Crystal, Symmetry, Functional, Result
scheelite-type yttrium arsenate, -, r²SCAN, calculated least direct gap 4.91 eV
orthorhombic Y2BiS3Cl3, "Pmmn, No. 59", HSE, calculated least direct gap 2.79 eV
trigonal RbY2SbSe2, "P-3m1, No. 164", HSE, calculated least direct gap 1.99 eV
cubic BHS, "P213, No. 198", HSE, calculated least direct gap 4.72 eV
monoclinic K2CuAuCl6, "C2/m, No. 12", HSE, calculated least direct gap 1.04 eV
monoclinic CoMnPN3, "Cm, No. 8", HSE, calculated least direct gap 2.98 eV
rhombohedral LaBi3O2Se4, "R3m, No. 160", HSE06+D3, calculated least direct gap 1.28 eV; density 7.94 g/cm³; energy above competing phases 38 meV/atom
monoclinic manganese(II) metaphosphate (MnP2O6), "C2/c, No. 15", r2SCAN+U, calculated least direct gap 4.68 eV
tetragonal Ca2Y2S5, "P4/m, No. 83", HSE, calculated least direct gap 2.24 eV
orthorhombic SrCrO2, "Cmcm, No. 63", r2SCAN+U+rVV10, calculated least direct gap 1.33 eV
trigonal Li5TlS4, "P-3m1, No. 164", GGA-PBEsol, calculated least direct gap 0.45 eV
Na2ZrSe3, C2/m, GGA-PBE, calculated least direct gap 1.52 eV
orthorhombic Na2PdS2, "Cmc21, No. 36", HSEsol, calculated least direct gap 2.62 eV; density 3.68 g/cm³; energy above competing phases -36 meV/atom
triclinic NbSe2Cl2, "P-1, No. 2", HSE, calculated least direct gap 1.77 eV
rhombohedral NiSn(OH)6, "R3, No. 146", r2SCAN+U+rVV10, calculated least direct gap 3.70 eV
trigonal CsCrVCl6, "P3m1, No. 156", r2SCAN+U+rVV10, calculated least direct gap 1.17 eV